| Formula | Symmetry | Functional | Result |
|---|---|---|---|
| ScMg4Zn5 | P4/mmm, no. 123 | r²SCAN | μ_0M_s 0.025 T; Fermi-level spin polarization 10 % |
| Y4CoSn8 | Pmm2, no. 25 | r²SCAN | B_0 66 GPa |
| TlAg2ScF6 | R-3, no. 148 | r²SCAN | average electron effective mass 0.92 m₀ |
| Sc3HfSi8 | Pmm2, no. 25 | r²SCAN | plasma frequency ω_p 4.55 eV; √⟨v_F²⟩ 6.76 ×10⁵ m/s; ρλ 17.0 ×10⁻¹⁶ Ω m²; minimum plasma energy ħω_p 2.61 eV; maximum plasma frequency 5.38 eV; figure of merit ρλ along the optimal transport axis 12.4 ×10⁻¹⁶ Ω m² |
| Ag2TiF7 | C2/c | r²SCAN | nearest-neighbour Ti–F distance 1.88 Å; nearest-neighbour Ag–F distance 2.14 Å |
| Sc6Pd5Pt | Immm, no. 71 | r²SCAN | reflectivity for light of wavelength 450 nm 20 %; reflectivity for light of wavelength 550 nm 41 %; reflectivity for light of wavelength 633 nm 60 %; reflectivity for light of wavelength 650 nm 63 % |
| Cs2HgNpBr6 | Pmmn | r²SCAN+U | maximum sphere-projected spin moment 2.99 μ_B |
| Ru2P | Pnma | r²SCAN | Bader volume averaged over Ru sites 13.9 Å³; Bader volume averaged over P sites 11.7 Å³ |
| VNi15Sb4 | P4/mmm | r²SCAN | μ_0M_s 0.078 T; Fermi-level spin polarization 5 % |
| CaPt3P | I4mm | r²SCAN | ε_2 at 3 eV excluding the intraband (Drude) term 15; ε_2 at 5 eV excluding the intraband (Drude) term 5.8 |
| Rh4Pt5 | I4/mmm | r²SCAN | d_NN(Pt–Pt) 2.72 Å; nearest-neighbour Rh–Pt distance 2.74 Å |
| Pd3In7 | Im-3m | r²SCAN | real part of the dielectric function at 633 nm -12; imaginary part of the dielectric constant at a wavelength of 633 nm 30 |
| Ti3Ir4In | P4/mmm, no. 123 | r²SCAN | nearest-neighbour Ti–Ir distance 2.69 Å; nearest-neighbour Ir–In distance 2.78 Å |
| CoNi2Rh | I4/mmm, no. 139 | r²SCAN | plasma frequency ω_p 6.43 eV; √⟨v_F²⟩ 5.01 ×10⁵ m/s; ρλ 7.01 ×10⁻¹⁶ Ω m²; minimum plasma energy ħω_p 6.21 eV; maximum plasma frequency 6.54 eV; figure of merit ρλ along the optimal transport axis 6.95 ×10⁻¹⁶ Ω m² |
| Ba2BiRuO6 | Fm-3m, no. 225 | r²SCAN | average electron effective mass 3.00 m₀ |
| RbPu4O12 | C2/m, no. 12 | r²SCAN | effective density of states in the valence band at room temperature 1.6e+20 cm⁻³; VB1–VB2 splitting in the spin channel of the VBM 0.24 eV; energy offset to the valence-band maximum of the other spin channel 1.16 eV |
| SrCa2LaCu | P4/mmm, no. 123 | r²SCAN | copper electric field gradient (V_zz) 10.1 ×10²¹ V/m²; EFG asymmetry (Cu) 0.00; abs(C_Q) for Cu 53.7 MHz; highest Cu NQR frequency 26.9 MHz |
| Sr3Pd2Ag7 | R-3m, no. 166 | r²SCAN | real part of the dielectric function at 633 nm -7.9; imaginary part of the dielectric constant at a wavelength of 633 nm 7.0 |
| KZnScF6 | Imma | r²SCAN | m_e* along a 0.61 m₀; effective electron mass in the c direction 0.63 m₀; effective mass of electrons along the crystallographic b axis 0.64 m₀ |
| BaCuF5 | Immm, no. 71 | r²SCAN | total magnetic moment per atom 0.00 Bohr magnetons per atom |
| MoRu4Ga3 | I4/mmm | r²SCAN | stiffness coefficient c11 393 GPa; stiffness coefficient c12 174 GPa; stiffness coefficient c13 179 GPa; stiffness coefficient c33 391 GPa; stiffness coefficient c44 105 GPa; stiffness coefficient c66 109 GPa |
| Cu2Au8Sn | C2/m, no. 12 | r²SCAN | number of 5p electrons per tin atom in filled states 2.8; normalized first moment of the occupied Sn 5p projected density of states about E_F -4.35 eV |
| Cu(SO2)2(PF6)2 | Fdd2, no. 43 | r²SCAN | energy above the convex hull 34 meV/atom; E_coh per atom 3.98 eV atom⁻¹; ρ 2.84 g cm⁻³ |
| Ca2Ga3Si | Pmm2, no. 25 | r²SCAN | Bader volume averaged over Ca sites 14.9 Å³; Bader volume averaged over Ga sites 25.2 Å³; Bader volume averaged over Si sites 27.8 Å³ |